| formula | case | functional | remark | result |
|---|---|---|---|---|
| O vacancy near the interface of nitrided SiO2 on Si(001) | 1.2 Å into the amorphous SiO2 from interface 1, total charge 0, reaction: Si-Si + H2 → Si-H + H-Si | r2SCAN meta-GGA | one path at one site in one model; not checked against measurements | IS energy referenced to the separated reactants, neutral site and gas-phase H2 0.02 eV; transition-state energy relative to the isolated neutral site and gas-phase H2 2.35 eV; energy of the final state with respect to the neutral site plus free H2 0.21 eV |
| near-interface regular Al–O bond, a-Al2O3 on a-InGa3Zn2O8 | 0.1 Å into the amorphous InGa3Zn2O8 from interface 1, total charge 0, reaction: among the atoms of Al-O + H2, a step that breaks In-O and H-H and forms In-H, Zn-O and O-H | r2SCAN+rVV10 | one path at one site in one model; not checked against measurements | IS energy referenced to the separated reactants, neutral site and gas-phase H2 1.15 eV; energy of the final state with respect to the neutral site plus free H2 2.07 eV |
| regular carbon-carbon bond close to the polar-face 4H-SiC/SiO2 interface in model 4 | 1.1 Å into the 4H-SiC from interface 1, the Si face, (0001), of 4H-SiC against SiO2, total charge 0, reaction: C-C + H2 → C-H + H-C | RPBE | one path at one site in one model; not checked against measurements | IS energy referenced to the separated reactants, neutral site and gas-phase H2 0.50 eV; transition-state energy relative to the isolated neutral site and gas-phase H2 3.83 eV; energy of the final state with respect to the neutral site plus free H2 0.46 eV |
| single oxygen vacancy near the interface between (100)-oriented orthorhombic HfO2 and the amorphous SiO2 beneath it | 0.7 Å into the orthorhombic HfO2 from interface 1, total charge 0, reaction: among the atoms of the O vacancy + H2, a step that breaks O-Si and forms Hf-O and Hf-H | r2SCAN+rVV10 | one path at one site in one model; the start was held apart, and is no minimum; not checked against measurements | IS energy referenced to the separated reactants, neutral site and gas-phase H2 -0.34 eV |
| a regular Si-Ge bond near the interface of SiO2 on Ge(001) | 0.2 Å into the amorphous SiO2 from interface 2, total charge 0, reaction: Si-Ge + H2 → Si-H + H-Ge | HSE06 hybrid DFT | one path at one site in one model; the reactants have a lower arrangement; not checked against measurements | IS energy referenced to the separated reactants, neutral site and gas-phase H2 0.14 eV |
| V_O near the a-Al2O3/bixbyite-In2O3(001) interface | 0.0 Å into the amorphous Al2O3 from interface 2, total charge 0, reaction: the O vacancy + H2 → 2 H on its cations | r2SCAN+rVV10 | one path at one site in one model; not checked against measurements | IS energy referenced to the separated reactants, neutral site and gas-phase H2 1.03 eV; transition-state energy relative to the isolated neutral site and gas-phase H2 1.33 eV; energy of the final state with respect to the neutral site plus free H2 0.66 eV |
| oxygen vacancy near the Si4O5N2/Si(001) interface | 1.9 Å into the amorphous Si4O5N2 from interface 1, total charge 0, reaction: Si-Si + H2 → Si-H + H-Si | HISS | one path at one site in one model; not checked against measurements | IS energy referenced to the separated reactants, neutral site and gas-phase H2 0.38 eV; transition-state energy relative to the isolated neutral site and gas-phase H2 2.38 eV; energy of the final state with respect to the neutral site plus free H2 0.02 eV |
| V_O near the interface of Al2O3 with cation-terminated In0.5Ga0.5As(001) | 0.1 Å into the In0.5Ga0.5As from interface 1, the upper cation-terminated (001) face of In0.5Ga0.5As against Al2O3, total charge 0, reaction: the O vacancy + H2 → 2 H on its cations | r2SCAN+rVV10 | one path at one site in one model; an end point may not be fully relaxed; not checked against measurements | IS energy referenced to the separated reactants, neutral site and gas-phase H2 -0.10 eV; transition-state energy relative to the isolated neutral site and gas-phase H2 1.88 eV |
| O vacancy near the amorphous SiO2/amorphous InGaZnO4 interface (model 2) | 2.3 Å into the amorphous InGaZnO4 from interface 1, total charge 0, reaction: the O vacancy + H2 → 2 H on its cations | RPBE | one path at one site in one model; not checked against measurements | IS energy referenced to the separated reactants, neutral site and gas-phase H2 0.75 eV; transition-state energy relative to the isolated neutral site and gas-phase H2 1.69 eV; energy of the final state with respect to the neutral site plus free H2 0.23 eV |
| an O vacancy near the interface of amorphous HfO2 on amorphous InGa3Zn2O8 | 1.0 Å into the amorphous HfO2 from interface 1, total charge 0, reaction: the O vacancy + H2 → 2 H on its cations | HSE06 hybrid DFT | one path at one site in one model; the H2 is bound to the site; an end point may not be fully relaxed; the reactants have a lower arrangement; not checked against measurements | IS energy referenced to the separated reactants, neutral site and gas-phase H2 0.09 eV |
| a regular Zn-O bond near the interface of amorphous HfO2 on amorphous InGaZn4O7 | 1.9 Å into the amorphous InGaZn4O7 from interface 2, total charge 0, reaction: Zn-O + H2 → Zn-H + H-O | r2SCAN+rVV10 | one path at one site in one model; may include a change elsewhere in the stack; not checked against measurements | IS energy referenced to the separated reactants, neutral site and gas-phase H2 -0.02 eV; transition-state energy relative to the isolated neutral site and gas-phase H2 0.74 eV; energy of the final state with respect to the neutral site plus free H2 0.57 eV |
| an O vacancy near the interface of amorphous HfO2 on amorphous In2O3 | 0.6 Å into the amorphous In2O3 from interface 1, total charge 0, reaction: the O vacancy + H2 → 2 H on its cations | RPBE | one path at one site in one model; not checked against measurements | IS energy referenced to the separated reactants, neutral site and gas-phase H2 1.06 eV; transition-state energy relative to the isolated neutral site and gas-phase H2 2.26 eV; energy of the final state with respect to the neutral site plus free H2 1.53 eV |
| V_O near the interface of HfO2/SiO2 on Si0.75Ge0.25(001) pseudomorphically strained to Si | 1.2 Å into the amorphous SiO2 from interface 1, the upper (001) face of Si0.75Ge0.25 against SiO2, total charge 0, reaction: Si-Si + H2 → Si-H + H-Si | HSE06 hybrid DFT | one path at one site in one model; not checked against measurements | IS energy referenced to the separated reactants, neutral site and gas-phase H2 -0.20 eV; transition-state energy relative to the isolated neutral site and gas-phase H2 1.87 eV; energy of the final state with respect to the neutral site plus free H2 -1.41 eV |
| near-interface regular Zn–O bond, a-Al2O3 on a-InGaZn4O7 | 0.1 Å into the amorphous InGaZn4O7 from interface 2, total charge 0, reaction: Zn-O + H2 → Zn-H + H-O | HISS | one path at one site in one model; not checked against measurements | IS energy referenced to the separated reactants, neutral site and gas-phase H2 0.70 eV; transition-state energy relative to the isolated neutral site and gas-phase H2 1.70 eV; energy of the final state with respect to the neutral site plus free H2 0.48 eV |
| an O vacancy near the interface of HfO2/SiO2 on Si(110) | 0.5 Å into the amorphous SiO2 from interface 1, the upper (110) face of Si against SiO2, total charge 0, reaction: Si-Si + H2 → Si-H + H-Si | RPBE | one path at one site in one model; not checked against measurements | IS energy referenced to the separated reactants, neutral site and gas-phase H2 1.14 eV; transition-state energy relative to the isolated neutral site and gas-phase H2 2.22 eV; energy of the final state with respect to the neutral site plus free H2 0.44 eV |
| near-interface oxygen vacancy in a-HfO2/a-Al2O3 | 0.9 Å into the amorphous HfO2 from interface 1, total charge 0, reaction: among the atoms of the O vacancy + H2, a step that breaks Hf-H, Hf-H and Al-H and forms Hf-H, Hf-H and Al-H | HSE06 hybrid DFT | one path at one site in one model; not checked against measurements | IS energy referenced to the separated reactants, neutral site and gas-phase H2 -0.74 eV; energy of the final state with respect to the neutral site plus free H2 -0.74 eV |
| near-interface oxygen vacancy in a-HfO2/a-In3GaZn2O8 | 1.4 Å into the amorphous HfO2 from interface 2, total charge 0, reaction: the O vacancy + H2 → 2 H on its cations | r2SCAN meta-GGA | one path at one site in one model; the H2 is bound to the site; the start is hardly a minimum; not checked against measurements | IS energy referenced to the separated reactants, neutral site and gas-phase H2 1.04 eV |
| an O vacancy near the interface of amorphous HfO2 on amorphous InGaZnO4 | 2.6 Å into the amorphous InGaZnO4 from interface 2, total charge 0, reaction: the O vacancy + H2 → 2 H on its cations | HISS | one path at one site in one model; not checked against measurements | IS energy referenced to the separated reactants, neutral site and gas-phase H2 0.65 eV; transition-state energy relative to the isolated neutral site and gas-phase H2 1.27 eV; energy of the final state with respect to the neutral site plus free H2 -0.09 eV |
| regular Si-O bond near the interface of Al2O3 on Si(001) | 0.0 Å into the Si from interface 1, the upper (001) face of Si against Al2O3, total charge 0, reaction: Si-O + H2 → Si-H + H-O | RPBE | one path at one site in one model; not checked against measurements | IS energy referenced to the separated reactants, neutral site and gas-phase H2 0.48 eV; transition-state energy relative to the isolated neutral site and gas-phase H2 2.76 eV; energy of the final state with respect to the neutral site plus free H2 2.34 eV |
| regular germanium-germanium bond near the interface of GeO2 on Ge(001) | 1.1 Å into the Ge from interface 1, total charge 0, reaction: Ge-Ge + H2 → Ge-H + H-Ge | RPBE | one path at one site in one model; the reactants have a lower arrangement; not checked against measurements | IS energy referenced to the separated reactants, neutral site and gas-phase H2 1.05 eV |
| an O vacancy near the interface of amorphous Al2O3 on β-Ga2O3(-201) | 1.1 Å into the β-Ga2O3 from interface 1, total charge 0, reaction: the O vacancy + H2 → 2 H on its cations | r2SCAN+rVV10 | one path at one site in one model; not checked against measurements | IS energy referenced to the separated reactants, neutral site and gas-phase H2 2.33 eV; transition-state energy relative to the isolated neutral site and gas-phase H2 2.57 eV; energy of the final state with respect to the neutral site plus free H2 1.27 eV |
| near-interface regular Ga–O bond, a-Al2O3 on a-In3GaZn2O8 | 0.4 Å into the amorphous Al2O3 from interface 1, total charge 0, reaction: Ga-O + H2 → Ga-H + H-O | HISS | one path at one site in one model; not checked against measurements | IS energy referenced to the separated reactants, neutral site and gas-phase H2 0.32 eV; transition-state energy relative to the isolated neutral site and gas-phase H2 1.76 eV; energy of the final state with respect to the neutral site plus free H2 1.40 eV |